WC predicts that LuSeH (space group P-6m2, no. 187) has an onset of strong absorption (10 per μm) of 2.904 eV, a reflectance at 589 nm of 31.31 %, a refractive index at 589 nm of 3.523, an extinction coefficient at 589 nm of 0.235, a refractive index at 193 nm of 2.004 and an extinction coefficient at 193 nm of 2.439.
rev-vdW-DF2 predicts that 2H-WTe2 (space group P63/mmc) (+1.5% uniaxial strain along [11-20]) (remark: doubtful) has an onset of strong absorption (10 per μm) of 1.358 eV.
HSEsol predicts that alpha-PbO2-type tin(IV) oxide (space group Pbcn, no. 60) (+1.2% [001] uniaxial strain) has an onset of strong absorption (10 per μm) of 4.883 eV, a reflectance at 589 nm of 10.52 %, a refractive index at 589 nm of 1.960, an extinction coefficient at 589 nm of 0.000, a refractive index at 193 nm of 2.178 and an extinction coefficient at 193 nm of 0.369. Experimentally, unstrained SnO2 (P42/mnm) has a refractive index of 2 (at 589 nm).
PBEsol predicts that LuAlB2O6 (space group R-3, no. 148) (under biaxial strain of +2.4% in the (0001) plane) has an onset of strong absorption (10 per μm) of 6.006 eV, a reflectance at 589 nm of 9.810 %, a refractive index at 589 nm of 1.912, an extinction coefficient at 589 nm of 0.000, a refractive index at 193 nm of 2.586 and an extinction coefficient at 193 nm of 0.298.
r2SCAN-L predicts that BaZn2As2 (space group P-3m1, no. 164) has an onset of strong absorption (10 per μm) of 1.618 eV, a reflectance at 589 nm of 41.14 %, a refractive index at 589 nm of 3.986, an extinction coefficient at 589 nm of 1.494, a refractive index at 193 nm of 1.050 and an extinction coefficient at 193 nm of 2.205.
PBEsol predicts that SnTiF6 (space group Fm-3m, no. 225) has an onset of strong absorption (10 per μm) of 4.246 eV, a reflectance at 589 nm of 7.876 %, a refractive index at 589 nm of 1.780, an extinction coefficient at 589 nm of 0.000, a refractive index at 193 nm of 0.500 and an extinction coefficient at 193 nm of 0.923.
PBE0-1/3 gives Li4CdN2 (space group C2/m, no. 12) (under biaxial strain of -1.2% in the (0001) plane) an onset of strong absorption (10 per μm) of 4.054 eV, a reflectance at 589 nm of 16.20 %, a refractive index at 589 nm of 2.347, a refractive index at 193 nm of 1.629 and an extinction coefficient at 193 nm of 1.462.
r²SCAN predicts that chalcopyrite AISe (space group I-42d, no. 122) (+2.4% [001] uniaxial strain, lateral dimensions fixed) has an onset of strong absorption (10 per μm) of 1.928 eV, a reflectance at 589 nm of 27.85 %, a refractive index at 589 nm of 3.094, an extinction coefficient at 589 nm of 0.626, a refractive index at 193 nm of 1.941 and an extinction coefficient at 193 nm of 2.007. Experiment gives unstrained AgInSe2 (chalcopyrite, I-42d) a refractive index of 2.62 (at 10600 nm).
PBEsol predicts that Ba2Y2O5 (space group P21/c, no. 14) (keeping the Ba2Bi2O5 lattice) (remark: doubtful: a control may not isolate what it is meant to, or may not be quite as described) has an onset of strong absorption (10 per μm) of 4.213 eV, a reflectance at 589 nm of 14.14 %, a refractive index at 589 nm of 2.205, a refractive index at 193 nm of 2.313 and an extinction coefficient at 193 nm of 1.391.
GW (G0W0 from r2SCAN) predicts that Rb2TlPO4 (space group Imm2, no. 44) has an onset of strong absorption (10 per μm) of 6.017 eV, a reflectance at 589 nm of 6.788 %, a refractive index at 589 nm of 1.705, an extinction coefficient at 589 nm of 0.000, a refractive index at 193 nm of 2.076 and an extinction coefficient at 193 nm of 0.352.
PBE0 gives Ca2MnO3 (space group Immm, no. 71) an onset of strong absorption (10 per μm) of 6.809 eV, a reflectance at 589 nm of 9.845 %, a refractive index at 589 nm of 1.915, an extinction coefficient at 589 nm of 0.000, a refractive index at 193 nm of 2.325 and an extinction coefficient at 193 nm of 0.065.
rev-vdW-DF2 gives SeO2 (selenious anhydride) (space group Pmc21, no. 26) (under biaxial strain of -1% in the (010) plane) (remark: doubtful: it relaxed to a cell whose proportions differ from the given one's by over 8%) an onset of strong absorption (10 per μm) of 3.829 eV, a reflectance at 589 nm of 16.73 %, a refractive index at 589 nm of 2.385, an extinction coefficient at 589 nm of 0.000, a refractive index at 193 nm of 1.792 and an extinction coefficient at 193 nm of 1.593. Experimentally, unstrained SeO2 (P42/mbc) has a refractive index of 1.76 (at 589 nm).